Ru on Ni's site in amorphous Ni50Ta50, mean over sites
functional: RPBE on r2SCAN geometries
remark: the same calculation in r2SCAN missed its lab check; a learned potential made the glass; only 2 sites gave a value; sites were chosen for an easy hop of the host's atom
ΔQ relative to Ni self-diffusion (ΔE_m − E_b, vacancy mechanism, E_b > 0 for attraction): -0.32 eV